| crystal | symmetry | experimental value | functional | result |
|---|---|---|---|---|
| rhombohedral CuMnIn4S8 | R3m | - | r2SCAN | In 5p PDOS per atom integrated over occupied states 1.5; S 3p PDOS per atom integrated over occupied states 4.7; S 3p-band center vs. E_F (occupied states) -3.23 eV |
| rhombohedral Ba7Ti2Ta4O21 | R-3m | - | r2SCAN | electron DOS effective mass 3.5 mₑ; N_C (300 K) 1.6e+20 per cm³; energy offset of the second conduction band from the first 0.00 eV; effective hole mass 2.7 mₑ; hole DOS mass m_dh 2.4 mₑ; hole effective density of states (Nv) at 300 K 9.3e+19 per cm³ |
| Na-ordered P2-NaCo2O4 | Pmmn | Na0.5CoO2 (alloy, Pmmn): ordered moment 0.34 μB (for Co, Co1 site (larger moment), low temperature, neutron diffraction) | HSE06 | largest magnitude of the magnetisation integrated over one Co-centred atomic sphere 1.04 μB |
| monoclinic Mg2Pt2Ga3 | C2/m | - | r2SCAN | elastic constant C46 -0.8 GPa |